Crystal; Symmetry; Theory; Electron-phonon resistivity at 300 K [μΩ cm]
WGe2; No. 62; PBEsol + SOC; 47.0